Computed values

Sr3PdGa3 in P-1, V_Ga^{0} (next to 2 Ga), pure-element reservoirs, 28-atom supercell
functional: GGA-PBEsol
formation energy E_f: 1.05 eV

Mg5Ta3N8 in R-3m, V_N^{0} (next to 3 Mg and 3 Ta), pure-element reservoirs, 32-atom supercell
functional: r2SCAN meta-GGA
formation energy E_f: 3.89 eV

YAgS2 in C2/m, V_S^{0} (site 2 of 2), pure-element reservoirs, 32-atom supercell
functional: GGA-PBEsol
formation energy E_f: 3.06 eV

LaScCu4 in P6/mmm, neutral H interstitial, 24-atom cell, from the pure elements
functional: r2SCAN+SOC
remark: doubtful: it includes the strain energy of another functional's geometry
formation energy E_f: -0.34 eV

CsLiZrF6 in P312, neutral He interstitial, 27-atom cell, from the pure elements
functional: r2SCAN meta-GGA
formation energy E_f: 0.04 eV

ordered GeS0.375Se0.5Te0.125 in Pm, V_Ge^{0} (site 4 of 8), pure-element reservoirs, 32-atom supercell
functional: HSE06 hybrid DFT
remark: doubtful: it includes the strain energy of another functional's geometry
formation energy E_f: 0.90 eV

ZrTa2 in Fd-3m, V_Zr^{0}, supercell size: 24 atoms, chemical potential limit: Ta-rich
functional: r2SCAN meta-GGA
formation energy E_f: 4.31 eV

Ba2Ti2O5 in P4/mmm, He_i^{0}, pure-element reservoirs, 36-atom supercell
functional: optB88-vdW
remark: doubtful: it includes the strain energy of another functional's geometry
formation energy E_f: 1.11 eV

MgLa14Bi in P4/mmm, neutral La vacancy (site 3 of 5), 32-atom cell, from the pure elements
functional: HSE06 hybrid DFT
remark: doubtful: it includes the strain energy of another functional's geometry
formation energy E_f: 1.22 eV

Cu8P in I4/mmm, P_Cu^{0} (next to 10 Cu and 2 P), supercell size: 27 atoms, chemical potential limit: P-rich
functional: PET-OMAD-S (machine-learned potential)
formation energy E_f: 0.04 eV

Sc3Pd2NiSn3 in P-62m, Sc_i^{0}, pure-element reservoirs, 27-atom supercell
functional: r2SCAN meta-GGA
formation energy E_f: 3.53 eV

CsLiMgS2 in C2/m, V_S^{0} (5-fold site), pure-element reservoirs, 30-atom supercell
functional: HSE06 hybrid DFT
remark: doubtful: it includes the strain energy of another functional's geometry
formation energy E_f: 4.54 eV

Ba2RuAlO6 in Fm-3m, V_Ba^{0}, pure-element reservoirs, 30-atom supercell
functional: HSE06 hybrid DFT
remark: not the ground state; doubtful: it includes the strain energy of another functional's geometry
formation energy E_f: 9.90 eV

In7GaAsSb7 in P1, neutral In vacancy (site 1 of 7), 48-atom cell, from the pure elements
functional: GGA-PBEsol
formation energy E_f: 2.05 eV

ordered FeTe1.5Se0.5 in Pm, V_Se^{0}, pure-element reservoirs, 24-atom supercell
functional: HSE06 hybrid DFT
formation energy E_f: 3.18 eV

NbVGe2Sb2 in P4mm, neutral V-on-Nb antisite, 24-atom cell, from the pure elements
functional: MACE-MPA-0 (machine-learned potential)
formation energy E_f: 0.88 eV

AuSb in Fm-3m, Sb_Au^{0}, supercell size: 32 atoms, chemical potential limit: Sb-rich
functional: AM05
remark: doubtful: it includes the strain energy of another functional's geometry
formation energy E_f: 0.27 eV

La5Cu4P4O4Cl2 in I4/mmm, P_Cl^{0}, pure-element reservoirs, 38-atom supercell
functional: PET-OMat-S (machine-learned potential)
formation energy E_f: 5.43 eV

In4Ga2P3As3 in P-4m2, In_Ga^{0}, pure-element reservoirs, 24-atom supercell
functional: r2SCAN meta-GGA
remark: doubtful
formation energy E_f: 0.13 eV

Rb2CaThSe4 in P2/m, neutral Rb vacancy (site 1 of 2), 32-atom cell, from the pure elements
functional: r2SCAN meta-GGA
formation energy E_f: 3.58 eV

Sr2Au3Bi in Fmmm, V_Au^{0} (site 1 of 2), pure-element reservoirs, 36-atom supercell
functional: PET-OMAD-S (machine-learned potential)
formation energy E_f: 0.84 eV

Hf2Ti3Rh in R-3m, Ti_Hf^{0}, pure-element reservoirs, 24-atom supercell
functional: HSE06 hybrid DFT
remark: doubtful: it includes the strain energy of another functional's geometry
formation energy E_f: 0.27 eV

LiTaCoAl in F-43m, Li_Ta^{0}, pure-element reservoirs, 32-atom supercell
functional: MACE-MPA-0 (machine-learned potential)
formation energy E_f: 0.67 eV

LaAgCdP2 in P3m1, Cd_La^{0}, pure-element reservoirs, 45-atom supercell
functional: HSE06 hybrid DFT
remark: doubtful: it includes the strain energy of another functional's geometry
formation energy E_f: 5.09 eV

SrRh6SbAs3 in P-6m2, Sr_i^{0}, pure-element reservoirs, 33-atom supercell
functional: HSE06 hybrid DFT
remark: doubtful: it includes the strain energy of another functional's geometry
formation energy E_f: 5.89 eV

Cu3NbSe3Te in R3m, V_Te^{0}, pure-element reservoirs, 32-atom supercell
functional: TM
remark: doubtful: it includes the strain energy of another functional's geometry
formation energy E_f: 3.79 eV

CaLaRh4In2 in P-6m2, La_In^{0}, pure-element reservoirs, 32-atom supercell
functional: MS-B86bl
remark: doubtful: it includes the strain energy of another functional's geometry
formation energy E_f: -0.55 eV

BaCuSn in P-6m2, Cu_Sn^{0}, pure-element reservoirs, 24-atom supercell
functional: r2SCAN meta-GGA
formation energy E_f: 1.72 eV

SrAu11Cu in P-1, Cu_Au^{0} (next to 8 Au and 2 Cu), pure-element reservoirs, 26-atom supercell
functional: PET-OMAD-S (machine-learned potential)
formation energy E_f: -0.05 eV

Y4SbBi3 in P2/c, V_Sb^{0}, pure-element reservoirs, 32-atom supercell
functional: PET-OMat-S (machine-learned potential)
formation energy E_f: 3.29 eV

HfZr2Pd in P4/mmm, Pd_Zr^{0}, pure-element reservoirs, 32-atom supercell
functional: PET-OMat-S (machine-learned potential)
formation energy E_f: -0.44 eV

MgLaSn6 in P4/mmm, neutral La vacancy, 32-atom cell, from the pure elements
functional: HSE06 hybrid DFT
remark: doubtful: it includes the strain energy of another functional's geometry
formation energy E_f: 3.41 eV